DFT results

r2SCAN-D4//ωB97X-D3(BJ) run on the gas-phase ion-pair formation e⁻ + Ni(CO)2(PMe3) → Ni(CO)2⁻ + PMe3⁺ + e⁻ (remark: not checked against measurements; the double hybrid and the other functionals disagree) finished: thermochemical onset at 0 K = 8.51 eV
r2SCAN-D4//ωB97X-D3(BJ) run on gas-phase dissociation ZnMeEt → ZnMe + C2H5 (remark: not checked against measurements) finished: bond dissociation energy (BDE) at 0 K = 2.64 eV
r2SCAN+rVV10 run on BCl3 on the bare Ta-terminated θ-TaN(0001) surface, adsorbed as the whole molecule, 1.12 per square nanometre (remark: the surface is metastable, as it has a lower form; at best metastable, as a reacted form is lower in r2SCAN+rVV10) finished: d_min(Cl_ads-Ta_surf) = 2.54 Å, d_min(B_ads-Ta_surf) = 2.54 Å, largest change in boron-chlorine bond length on adsorption = 0.155 Å
LDA on r2SCAN geometries run on CdTe [F-43m, cubic], shear displacement of 1/6[11-2] across the (111) slip plane, slip between the narrowly spaced planes (glide set), 2×10²⁰ valence-band holes per cubic centimetre (remark: not checked against measurements) finished: unstable SFE with out-of-plane relaxation only = 569 mJ/m², generalised stacking fault energy at complete slip, with relaxation restricted to the normal direction = 14.2 mJ/m²
r2SCAN+rVV10 run on otherwise H-covered Si(110), band of the antisymmetric Si-Cl stretch of Cl bonded to Si (one mode per cell) at the reacting site after the step SiHCl3(g) → SiHCl2* + Cl* (at two bonded surface atoms (bare Si and bare Si)), 1.3 nm² cell (remark: the product may have lower forms) finished: harmonic frequency = 561 cm-1, harmonic wavenumber after deuteration (H → D) = 549 cm-1
GGA-PBEsol run on InPd2La [P6_3/mmc, hexagonal], r2SCAN-relaxed structure finished: average Fermi velocity = 6.23 ×10⁵ m/s
transition-state theory on rev-vdW-DF2//r2SCAN+rVV10 run on clean Ru(0001), reaction CoCp2 → Co(C5H5)* + C5H5* (CoCp2 = bis(cyclopentadienyl)cobalt), 1.01 nm² supercell, gas pressure 10 Pa (remark: this method missed its lab check on sticking probabilities; a higher saddle may lie on the way; an unconfirmed saddle; with estimated vibrations) finished: log10 of the rate constant from the adsorbed state in s⁻¹ at 250 °C = 5.8
r²SCAN run on m-HfO2, substitutional Nb impurity at the Hf site adjacent to interstitial H, charge 0, C1 symmetry, local vibrational mode: the highest of 3, mainly a stretch of Nb-H finished: harmonic vibrational frequency = 1944 cm-1, harmonic frequency with the defect's H replaced by D = 1385 cm-1
GGA-PBEsol run on wurtzite AlN alloyed with Y at 33.3% of the cation sites, single-domain (0001) epitaxial film, +1% biaxial strain, alloy modeled by one Al32Y16N48 SQS (remark: not checked against measurements) finished: piezoelectric coefficient e33 = 2.41 C/m², piezoelectric coefficient e31 = -0.77 C/m², piezoelectric coefficient e15 = -0.34 C/m², thin-film piezoelectric stress constant e31,f (clamped) = -2.18 C/m²
r²SCAN run on AlRu [Pm-3m, cubic], Co_Al at the unstable stacking fault (USF) of the [001](110) slip system (remark: not checked against measurements; the reference site may not be converged; this method probably overstates the magnetism; the straight path's top, though a path that relaxes sideways is lower) finished: E_seg at the site nearest the fault plane, negative for binding = 0.461 eV, ΔE_seg (most favorable site near the fault, negative = segregation favored) = 0.034 eV
LC-ωPBE-D3(BJ)/SMD//B3LYP-D4 run on cleavage of the Zn–O bond of the Zn(OH)(H2O)2–OZn(OH)(H2O)2 cluster by H2SO4 in aqueous solution (model of In, Ga, Zn or Sn oxide, e.g. IGZO or ITO), 3 extra explicit H2O, [preassociated etchant] = 1 M, via initial coordination of the entering group to the metal (remark: this method missed its lab check; the metal has fewer neighbors than in many solids, so may react far more easily than its film; the metal may hold too few waters; ωB97M-V's barriers on metals are below measured ones; forms with a further bridge, which can be much lower, were left out) finished: Gibbs free energy of activation ΔG‡ at 25 °C for the greatest climb from the reactants or any previously reached minimum = 35.2 kJ/mol, log10 of the Eyring rate constant per bond (s⁻¹) at 25 °C and 1 M preassociated etchant = 6.6
r2SCAN + Boltzmann transport with a constant relaxation time run on Pt2Mo-type Ni2V [Immm, orthorhombic], r2SCAN-relaxed structure, a < b < c (remark: this method missed its lab check on Hall coefficients for a constant mean free path; a component's sign depends on the scattering that is assumed; so anisotropic that a polycrystal's value can lie far from the mean) finished: weak-field ordinary Hall coefficient at 295 K with the magnetic field along the a axis = 1.63 ×10⁻¹⁰ m³/C, ordinary Hall effect (OHE) coefficient in a weak b-axis magnetic field at 295 K (negative for electrons) = -0.416 ×10⁻¹⁰ m³/C, 295 K low-field ordinary Hall coefficient (B along c, electrons negative, holes positive) = 0.813 ×10⁻¹⁰ m³/C, directionally averaged low-field Hall coefficient R_0 at T = 295 K = 0.677 ×10⁻¹⁰ m³/C
rev-vdW-DF2 run on 2,3-dimethyl-1,3-butadiene adsorbed on bare Cu(111), coverage 1.14 per nm², intact (remark: the same calculation in r2SCAN+rVV10 missed its lab check) finished: E_ad (negative values indicate attraction to the surface) = -0.71 eV
r2SCAN + T-matrix and Boltzmann transport run on w-AlN, substitutional P impurity at the Al site, q = +2, without phonon-carrier scattering, orientational average (remark: this method missed its lab check on dopants that give free carriers; the defect's scattering is probably a little low) finished: lattice thermal conductivity κ_L (300 K, 1e17 defects/cm³) = 344 W m⁻¹ K⁻¹, phonon heat conductivity for 1 × 10¹⁸ defects per cubic centimetre at 300 K = 343 W m⁻¹ K⁻¹, phonon thermal conductivity at 300 K and a defect density of 1 × 10¹⁹ cm⁻³ = 331 W m⁻¹ K⁻¹, κ_latt(300 K) at a defect concentration of 1×10²⁰ cm⁻³ = 261 W m⁻¹ K⁻¹, lattice part of the thermal conductivity at 300 K with 1 × 10²¹ defects per cm³ = 140 W m⁻¹ K⁻¹
optB88-vdW//rev-vdW-DF2 run on elementary step CH3Br* → CH3* + Br* on the Al-terminated (110) surface of γ-TiAl (remark: the same calculation in rev-vdW-DF2 missed its lab check) finished: E_a from the adsorbed reactant = 0.65 eV, E_a,app (from the gas-phase reactant) = 0.24 eV
RPBE//rev-vdW-DF2 run on *SiI2 → *SiI + *I on TaSi2(10-12) (Si-terminated) finished: E_a from the adsorbed reactant = 0.02 eV, E_a,app (from the gas-phase reactant) = -1.32 eV